Cd3IrO6 (Ia-3) (transition: Néel) was studied in HSE06 fit to orders, Monte Carlo, where its T_N (HSE06, fit to magnetic configurations) equals 156 K. CuLa2NiO5 (C2/c) (couplings: orders-hse06, transition: Néel, kelvin: 300) was studied in HSE06 fit to orders, Monte Carlo (remark: classical, and 729 K with the quantum factor), where its T_N (HSE06, fit to magnetic configurations) equals 302 K. BaCrH6Ru (Cc) (transition: Néel) was studied in HSE06 fit to orders, Monte Carlo, where its T_N (HSE06, fit to magnetic configurations) equals 67 K. When BaFe2O4 (orthorhombic, Cmc21) is measured, the Néel temperature is 880 K. Within HSE06 fit to orders, Monte Carlo, BaFe2O4 (P6322) (transition: Néel) is found to have a T_N (HSE06, fit to magnetic configurations) of 848 K.